formula; space group; system; theory; remark; result
N8Y5Zr3; R-3m; -; mBEEF; -; electronic DOS in a window of about ±0.4 eV centered on the Fermi energy 0.208 states/eV per atom
Ca6Mg5Al; C2/m; neutral Mg vacancy (site 3 of 3), 24-atom cell; DFT-HSE06; -; electronic DOS in a window of about ±0.4 eV centered on the Fermi energy 0.598 states/eV per atom
Cd5Se8Sn3; R-3m; neutral vacancy on the tin sublattice, 32-atom cell; DFT-PBEsol; -; electronic DOS in a window of about ±0.4 eV centered on the Fermi energy 0.209 states/eV per atom
β-CuPd; -; tin-on-copper substitution, 1 in 16; DFT-HSE06; -; electronic DOS in a window of about ±0.4 eV centered on the Fermi energy 0.216 states/eV per atom
HfZrAsP; P63mc; Na substituting for Zr, 1 in 8; HISS; -; electronic DOS in a window of about ±0.4 eV centered on the Fermi energy 0.269 states/eV per atom
La4PtPd3; Pmm2; neutral Pd-on-Pt antisite, 32-atom cell; SOGGA11; -; electronic DOS in a window of about ±0.4 eV centered on the Fermi energy 0.775 states/eV per atom
Mo3S4Se4Ta; P1; -; rVV10; -; electronic DOS in a window of about ±0.4 eV centered on the Fermi energy 0.324 states/eV per atom
hexagonal OZr; -; platinum-on-zirconium substitution (3-fold site), 11.1% Pt; r²SCAN+SOC; -; electronic DOS in a window of about ±0.4 eV centered on the Fermi energy 0.214 states/eV per atom
GdInIr; P31m; palladium-on-iridium substitution (next to 6 Gd and 3 In), 1 in 9; DFT-HSE06; -; "electronic DOS in a window of about ±0.4 eV centered on the Fermi energy 0.522 states/eV per atom; spin polarization around the Fermi energy 10.69 %; net spin magnetization integrated over the cell 64.76 Bohr magnetons; maximum atom-resolved spin moment 7.128 Bohr magnetons"
AlCu2Pt; I-4m2; silicon-on-aluminum substitution, 1 in 8; DFT-HSE06; -; electronic DOS in a window of about ±0.4 eV centered on the Fermi energy 0.275 states/eV per atom
Y2SbTe; P4/mmm; As substituting for Sb, 1 in 8; DFT (LDA); doubtful; electronic DOS in a window of about ±0.4 eV centered on the Fermi energy 0.340 states/eV per atom
AlNZr3; Cmcm; lead-on-zirconium substitution (14-fold site), 5.56% Pb; DFT-PBEsol; -; electronic DOS in a window of about ±0.4 eV centered on the Fermi energy 0.602 states/eV per atom